Simulation summary

GeN2Zn (11-20) surface in R3m, t_film = 8.0 Å / LDA (remark: doubtful: it includes the strain energy of another functional's geometry) / E_surf 1.55 J m-2
Al2CoPt (010) surface in Pmc2_1, t_film = 20.6 Å / PBE (remark: doubtful: it includes the strain energy of another functional's geometry) / E_surf 1.93 J m-2
NiAgCu2 in I-4m2, (100) surface, 5.5 Å film / EAM (force field) / E_surf 1.34 J m-2
S3SeSn2 (110) surface in Imm2, t_film = 5.2 Å / PW91 (remark: doubtful: it includes the strain energy of another functional's geometry) / E_surf 0.29 J m-2
BrCs4P (11-20) surface in R-3m, t_film = 12.5 Å / r2SCAN (remark: doubtful: it includes the strain energy of another functional's geometry) / E_surf 0.14 J m-2
NbC in F-43m, (110) surface, 5.1 Å film / MACE-MPA-0 (machine-learned potential) / E_surf 1.86 J m-2; vs lab value: NbC (Fm-3m): mean surface energy = 2.35 J/m²
Au2Cu (0001) surface in P-3m1, t_film = 13.2 Å / PBEsol / E_surf 0.84 J m-2
tetragonal AgGaS2 (110) surface, t_film = 8.2 Å / PET-MAD-S 1.6 (machine-learned potential) / E_surf 0.46 J m-2
cubic BH4K (110) surface in F-43m, t_film = 11.9 Å / LDA / E_surf 0.36 J m-2
AsNb2P (010) surface in Imm2, t_film = 5.1 Å / RPBE (remark: doubtful: it includes the strain energy of another functional's geometry) / E_surf 2.27 J m-2
fcc Sn (111) surface, t_film = 13.9 Å / WC (remark: doubtful: it includes the strain energy of another functional's geometry) / E_surf 0.37 J m-2; vs lab value: Sn (I41/amd): mean surface energy = 0.685 J/m² (at the melting point)
umangite (Cu3Se2), (100) slab, t_film = 6.4 Å / SevenNet-0 (machine-learned potential) / E_surf 0.79 J m-2